First-principles data

| formula | case | functional | remark | initial-state oxygen 1s core-electron binding energy minus its mean value in the film without defects [eV] | initial-state O 1s core-level binding energy shift relative to the same atom in the defect-free structure [eV] |
|---|---|---|---|---|---|
| a-InGaZnO4 | O atom (bonded to 2 Ga and 1 Zn; to 1 Ga and 2 Zn without the defect; 3.70 Å from the defect) at interstitial H (charge +1; as a hydroxyl; nearest metals Ga at 2.3 Å, Zn at 2.4 Å, Zn at 2.6 Å, In at 2.8 Å and In at 2.8 Å) | r2SCAN | not checked against measurements; a learned potential made the glass; includes a lasting rearrangement of the glass; without the cell's charged background, about 0.2 eV higher per unit of positive charge; with the core hole its sign may differ | 0.21 | 0.50 |